HSE06+D3 predicts that C$_{8}$H$_{6}$N$_{2}$S$_{6}$ (space group #14) (at 1 GPa) has a distance from carbon to the furthest atom in its first coordination sphere of 1.450 Å and a relative volume variation of -8.307 %.